Calculations on the gas-phase reaction ZrCl(OiPr)3 → Zr(OiPr)3 + Cl with PBE0-D3(BJ) yield a Zr-Cl bond length to the leaving ligand in the reactant of 2.398 Å, a total Wiberg-Mayer bond order to the leaving ligand of 0.83, a relaxed force constant (1/compliance constant) of the scissile bond of 195 N/m, a q_Bader(LG), reactant (LG = leaving group) of -0.71 e and a ΔE_elec for dissociation into unrelaxed fragments of 531 kJ/mol.